When the etch step (*O)3ZrF + HF(g) + H2O(g) → (*O)2ZrF2···*OH + H2O(g) (HF adding across the Zr-O back bond, with H2O as the proton's relay; Zr in place of the reacting Si atom) on hydroxylated (101) face of α-cristobalite (SiO2) bearing 4.9 Q³ silanols per nm² (1.63 nm² surface cell) is calculated with r2SCAN+rVV10 (remark: this method missed its lab check on barriers; a lower path may exist; no saddle was found), the activation energy relative to the start of the reaction path is 0.00 eV.
When the reaction Si3H8(g) → SiH(SiH3)2* + H* (dissociative adsorption) at two bonded surface atoms (bare Si and bare Si) on otherwise hydrogen-covered silicon (110) surface (1.25 nm² surface cell) is calculated with rev-vdW-DF2//r2SCAN+rVV10 (remark: r2SCAN+rVV10 missed its lab check on barriers), the forward reaction barrier from the adsorbed state is 0.39 eV, the energy of the transition state above the separated reactants is -0.22 eV, the reverse reaction barrier is 2.15 eV and the ΔE‡_overall, largest rise from any state to a subsequent one is 0.39 eV.
We ran r2SCAN+rVV10 on the reaction N-Hf(NEtMe)3* + N2H4 → N-Hf(NEtMe)2(NHNH2)* + HNEtMe (co-reactant's ligand exchange; following N-H* + Hf(NEtMe)4 → N-Hf(NEtMe)3* + HNEtMe; the grafted Hf is bonded to one NH and one NH2 of the surface) on β-Si3N4(0001) substrate with reactive-site densities of 6.0 NH2/nm² and 6.0 NH/nm² (1.50 nm² surface cell) (remark: this method missed its lab check on barriers; a higher saddle may lie on the way) and found that its forward reaction barrier from the adsorbed state is 1.08 eV, its energy of the transition state above the separated reactants is 0.23 eV and its reverse reaction barrier relative to the adsorbed product state is 0.60 eV.